Simulation summary

| Formula | Space group | Case | Method | Remark | Result |
|---|---|---|---|---|---|
| Ta$_4$NbV$_3$C$_8$ | Pmm2, #25 | Ge$_{C}$ defect (site 4 of 6), site fraction 1/16 | DFT (r2SCAN) | - | lattice constant a 3.152 Å; lattice constant b 8.786 Å; lattice constant c 6.259 Å; mean distance from the doped site to its 6 nearest neighbours 2.404 Å; change in volume per atom 4.027 % |
| Cd$_5$ZnSe$_3$Te$_3$ | P3m1, #156 | Bi$_{Te}$ defect (site 2 of 3), site fraction 1/9 | DFT (r2SCAN) | - | substitution energy 2.2 eV |
| Rh$_2$PtSn | P4/mmm, #123 | V$_{Rh}^{0}$ defect, 32-site supercell | DFT (r2SCAN) | - | mean outward shift of the defect site's first shell of neighbours -0.021 Å; largest shift of a host atom 0.093 Å |
| Rb$_2$CaThSe$_4$ | P2/m, #10 | Gd$_{Th}$ defect, site fraction 1/4 | DFT (r2SCAN) | - | substitution energy 1.7 eV |
| Pd$_5$Al$_2$ | C2/c, #15 | - | hybrid DFT (HSE06) | doubtful: it includes the strain energy of another functional's geometry | formation energy -0.8 eV per atom |
| HfRh$_4$NiZn$_2$ | P4/mmm, #123 | V$_{Zn}^{0}$ defect (site 2 of 2), 32-site supercell | DFT (r2SCAN) | - | mean outward shift of the defect site's first shell of neighbours -0.001 Å; largest shift of a host atom 0.048 Å |
| Zr4SnC2Se | P-6m2 | neutral Zr vacancy (site 2 of 2), 32-atom cell | DFT (r2SCAN) | - | mean outward shift of the defect site's first shell of neighbours 0.138 Å; largest shift of a host atom 0.138 Å |
| BiInS$_3$ | Pnma, #62 | Cd$_{Bi}$ defect, site fraction 1/8 | DFT (LDA) | doubtful: it includes the strain energy of another functional's geometry | substitution energy 1.1 eV |
| In$_8$Se | - | slab cut parallel to the (100) plane, ~11 Å thick | DFT-PBEsol | - | lattice constant a 3.594 Å; lattice constant b 11.28 Å; mean distance to the nearest neighbour 3.107 Å; height between the outermost atoms 9.194 Å |
| Mg3Y3PtSi2 | P-62m | neutral Si interstitial, 27-atom cell | r2SCAN+D3(BJ) | - | density of states within about 0.4 eV of the Fermi level 0.348 states/eV per atom |
| Ca2BiO4 | Fd-3m | - | mBEEF | - | density of states within about 0.4 eV of the Fermi level 0.349 states/eV per atom |
| potassium permanganate (KMnO₄) | #62 | (001) surface plane, 11.1 Å film | HISS | - | ionization potential 9.3 eV |